Computed values

formula	space group	case	method	ΔE vs. the undeformed cell [meV/atom]	average in-plane normal stress (+ tensile, − compressive) [GPa]
Ni7Co2Fe3	C2	+2% biaxial strain in the (001) plane, other dimensions held	PET-OMat-S (machine-learned potential)	11.79	8.282
Co3PtCu4	P2/m	+0.8% biaxial strain in the (001) plane	EAM (force field)	0.571	0.969
Al4Cr3	I4/mmm	-1.6% biaxial strain in the (001) plane	PBEsol	5.209	-3.883
GaCoNi2O6	R3	+3% biaxial strain in the (0001) plane, other dimensions held	MACE-MPA-0 (machine-learned potential)	19.50	9.858